Computed values

Crystal	Symmetry	Case	Functional	Remark	Work function [eV]
Ba	-	(0001) film, t ≈ 14 Å, outermost Ba atoms replaced with Ca	LDA+U	-	2.7
RhTi₂C(112̄0) surface	R3̄m	4.4 Å thick film	r²SCAN	-	3.7
IrMo	-	(110) film, slab thickness ca. 10 Å, Miller indices {100} in the underlying cubic lattice, Cu substitution at the outermost Ir positions	vdW-DF	-	3.9
MoRu3Al2	P4/mmm	(110) surface, 6.3 Å film	r²SCAN	-	4.9
InAgIrMg(110) surface	F4̄3m	6.8 Å thick film	r²SCAN	-	4.4
Zr₄SiC₂P(112̄0) surface	P6̄m2	5.0 Å thick film	HSE12	-	3.4
NiIrSi(110) surface	F4̄3m	7.7 Å thick film	GGA-PBEsol	-	5.1
PdS(112̄0) surface	P6₃/mmc	5.4 Å thick film	LDA	-	5.4
NiLaGe(100) surface	P4/nmm	4.2 Å thick film	GGA-PBEsol	-	3.0
ReTaSi(101̄0) surface	P6̄2m	5.9 Å thick film	HSE	-	4.6
WTa(311) surface	Fd3̄m	7.7 Å thick film	HISS	-	4.1
TcRb₂Br₂I₄(001) surface	C2/m	12.6 Å thick film	GGA-PBEsol	doubtful: a label or description may not fit the structure that was computed	5.1